Calculated properties

Compound, System, Theory, Remark, Result
rutile-structured TiO₂ with Ti-site co-substitution of 1 Al and 1 Ta per 8-f.u. supercell, "lowest arrangement found, (001) film at +2% biaxial strain, space group Cm", r2SCAN+rVV10, not checked against measurements, O-projected weight of the valence band edge 0.96; titanium character of the conduction-band-edge states 0.85; oxygen character of the conduction-band-edge states 0.08; tantalum character of the conduction-band-edge states 0.06
anatase polymorph of TiO₂ with 1 La and 1 V incorporated substitutionally at Ti sites for every 8 formula units, "lowest arrangement found, stress-free, space group Cm", r2SCAN+rVV10, not checked against measurements; functionals give different space groups, O-projected weight of the valence band edge 0.95; Ti-projected weight of the valence band edge 0.05; vanadium character of the conduction-band-edge states 0.76; titanium character of the conduction-band-edge states 0.12; oxygen character of the conduction-band-edge states 0.10
perovskite-type SrTiO₃ in which hafnium replaces 1 of the titanium atoms in 4 formula units, "(001) film at 0% biaxial strain, space group P1", r2SCAN+rVV10, not checked against measurements; for one orientation of the dopants, O-projected weight of the valence band edge 0.98; titanium character of the conduction-band-edge states 0.92; oxygen character of the conduction-band-edge states 0.06
rutile TiO2, "(111) film strained 25% of the way to the lattice of SnO2, space group C2", r2SCAN+rVV10, not checked against measurements; its symmetry isn't settled, O-projected weight of the valence band edge 0.96; titanium character of the conduction-band-edge states 0.96
rutile TiO2 with 1 N for O and 1 F for O in 16 formula units, "lowest arrangement found, stress-free, space group Fmm2", r2SCAN+rVV10, not checked against measurements, O-projected weight of the valence band edge 0.74; N-projected weight of the valence band edge 0.17; Ti-projected weight of the valence band edge 0.09; titanium character of the conduction-band-edge states 0.96
RP-type layered perovskite Sr₄Ti₃O₁₀, "stress-free, space group Cmce", r2SCAN+rVV10, not checked against measurements; its symmetry isn't settled, O-projected weight of the valence band edge 0.98; titanium character of the conduction-band-edge states 0.95
Sr₂TiO₄ in the Ruddlesden-Popper structure with lanthanum on strontium sites and scandium on titanium sites (1 La and 1 Sc in 4 formula units), "lowest arrangement found, stress-free, space group P1", r2SCAN+rVV10, not checked against measurements, O-projected weight of the valence band edge 0.95; titanium character of the conduction-band-edge states 0.95
rutile-structured TiO₂ with Ti-site co-substitution of 4 Ga and 4 Ta per 8-f.u. supercell, "lowest arrangement found, stress-free, space group P-421m", r2SCAN+rVV10, not checked against measurements, O-projected weight of the valence band edge 0.99; tantalum character of the conduction-band-edge states 0.71; gallium character of the conduction-band-edge states 0.23; oxygen character of the conduction-band-edge states 0.06
perovskite-type SrTiO₃, "(111) film clamped to the lattice of CaRuO3, space group P-1", r2SCAN+rVV10, not checked against measurements, O-projected weight of the valence band edge 0.97; titanium character of the conduction-band-edge states 0.93
perovskite SrHfO3, "(001) film at -2% biaxial strain, space group P21/m", r2SCAN+rVV10, not checked against measurements, O-projected weight of the valence band edge 0.93; Hf-projected weight of the valence band edge 0.06; hafnium character of the conduction-band-edge states 0.81; strontium character of the conduction-band-edge states 0.12; oxygen character of the conduction-band-edge states 0.07
Ruddlesden-Popper Sr3Ti2O7 with 2 Al for Ti and 1 O vacancy in 2 formula units, "lowest arrangement found, stress-free, space group Cmmm", r2SCAN+rVV10, not checked against measurements, O-projected weight of the valence band edge 0.98; titanium character of the conduction-band-edge states 0.88; oxygen character of the conduction-band-edge states 0.08
rutile-structured TiO₂ with Ti-site co-substitution of 2 In and 1 Mo per 8-f.u. supercell, "lowest arrangement found, stress-free, space group Imm2", r2SCAN+rVV10, not checked against measurements, O-projected weight of the valence band edge 0.98; molybdenum character of the conduction-band-edge states 0.42; titanium character of the conduction-band-edge states 0.40; oxygen character of the conduction-band-edge states 0.18